Within PBEsol, a (100) film of BaZn2Sb2 (about 13 Å thick (on the ordered crystal's own axes)) is found to have an electronic density of states near the Fermi level (within about 0.2 eV) of 0.380 states/eV per atom.
Within r2SCAN, the (110) surface of ZrPtPdIn [F-43m] (4.6 Å film) is found to have an electronic density of states near the Fermi level (within about 0.2 eV) of 0.800 states/eV per atom.
A (11-20) slab of Rh<sub>3</sub>NiAl<sub>6</sub> [P3m1] (4.1 Å film) was studied in PBEsol, where its electronic density of states near the Fermi level (within about 0.2 eV) equals 0.721 states/eV per atom.
Within PBEsol, TiVMoCo [F-43m] is found to have an electronic density of states near the Fermi level (within about 0.2 eV) of 0.666 states/eV per atom, a Hill shear modulus of 100.3 GPa, a Young's modulus (Voigt–Reuss–Hill average) of 260.6 GPa, an elastic stiffness c11 of 399.7 GPa, an elastic stiffness c12 of 124.8 GPa and an elastic stiffness c44 of 81.03 GPa.
Within PBEsol, Ni<sub>3</sub>InAl<sub>2</sub> [P4/mmm] is found to have an electronic density of states near the Fermi level (within about 0.2 eV) of 0.370 states/eV per atom, a Hill shear modulus of 69.04 GPa, a Young's modulus (Voigt–Reuss–Hill average) of 180.7 GPa, an elastic stiffness c11 of 212.3 GPa, an elastic stiffness c12 of 140.5 GPa and an elastic stiffness c13 of 119.0 GPa.
Within r2SCAN, a (100) slab of Na<sub>2</sub>Fe<sub>2</sub>OSe<sub>2</sub> [I4/mmm] (6.0 Å film) is found to have an electronic density of states near the Fermi level (within about 0.2 eV) of 0.162 states/eV per atom, an electron spin polarization in an energy window around E<sub>F</sub> of -87.33 % and a largest on-site spin moment of 3.594 μB.
Within BEEF-vdW, a (100) slab of Pt<sub>3</sub>Cu<sub>4</sub> [I4/mmm] (5.5 Å film) is found to have an electronic density of states near the Fermi level (within about 0.2 eV) of 0.738 states/eV per atom.
Within r2SCAN, a (110) slab of Zr<sub>2</sub>MnRh (about 11 Å thick, with Fe for the outermost Mn) is found to have an electronic density of states near the Fermi level (within about 0.2 eV) of 0.678 states/eV per atom.
Within PBEsol, Ta3Al2 [P4/mbm] is found to have an electronic density of states near the Fermi level (within about 0.2 eV) of 0.312 states/eV per atom.
A (110) slab of ZrNiB<sub>4</sub> [Cmmm] (11.2 Å film) was studied in AM05, where its electronic density of states near the Fermi level (within about 0.2 eV) equals 0.329 states/eV per atom.
A (11-20) slab of BaPt<sub>3</sub> [R-3m] (9.1 Å film) was studied in r2SCAN, where its electronic density of states near the Fermi level (within about 0.2 eV) equals 0.720 states/eV per atom.
Within HSE06, a (010) slab of ScNiGa<sub>2</sub> [Cmcm] (18.9 Å film) is found to have an electronic density of states near the Fermi level (within about 0.2 eV) of 0.356 states/eV per atom.
A (11-20) slab of CaAuAs (about 11 Å thick (on the ordered crystal's own axes), with Sb for the outermost As) was studied in rev-vdW-DF2, where its electronic density of states near the Fermi level (within about 0.2 eV) equals 0.289 states/eV per atom.
Within MS-B86bl, TaNb<sub>2</sub>Mo<sub>3</sub> [Amm2] is found to have an electronic density of states near the Fermi level (within about 0.2 eV) of 0.653 states/eV per atom.
Within r2SCAN, the (100) surface of SrZn2InGa [I4mm] (6.6 Å film) (remark: doubtful) is found to have an electronic density of states near the Fermi level (within about 0.2 eV) of 0.444 states/eV per atom.
A (010) slab of Au<sub>8</sub>CuGe<sub>2</sub> [C2/m] (16.0 Å film) was studied in HISS, where its electronic density of states near the Fermi level (within about 0.2 eV) equals 0.239 states/eV per atom.